DFT results

Ba2SrS3 (P-3m1) was studied in DFT (PBEsol), where its calculated minimum direct band gap equals 2.252 eV.

Within HSE06+BSE, AlNbO4 (F-43m) (at 2 GPa) is found to have an energy of the first bright exciton of 4.185 eV and a n(589 nm) with excitonic effects of 1.615.

Within DFT (PBEsol), Ag3PdNi (P2/m) is found to have a DOS within ~0.2 eV of EF of 0.582 states/eV per atom and a maximum atom-resolved spin moment of 0.156 μ_B.

Within HSE06 hybrid DFT, LaMnAsO6 (P312) (remark: without LO-TO splitting) is found to have a highest-frequency Γ mode without LO–TO splitting of 747 cm^-1.

Within optB86b-vdW+U, Gd3ScO (Pm-3m) (remark: not the ground state) is found to have a DOS within ~0.2 eV of EF of 0.891 states/eV per atom, a DOS spin polarization near EF of -17.01 % and a maximum atom-resolved spin moment of 6.982 μ_B.

Within DFT (PBEsol), SrNbNO2 (P4mm) is found to have a ΔEf of -2.40 eV per atom.

Within optB88-vdW, Ca2ZnTe2S (Immm) is found to have a cell volume per atom of 27.2 A^3/atom.

LaTi2Ga2 (I4/mmm) (on the lattice of LaSc2Ga2) was studied in DFT (PBEsol), where its DOS within ~0.2 eV of EF equals 1.073 states/eV per atom, its DOS spin polarization near EF equals 13.40 % and its maximum atom-resolved spin moment equals 0.735 μ_B.